DFT results

HSE06 hybrid DFT predicts that BaAgIBr2 (C2/m) (remark: doubtful: it includes the strain energy of another functional's geometry) has a formation energy referenced to the C2/m phases of BaAgI3 and BaAgBr3 of 13.77 meV atom⁻¹.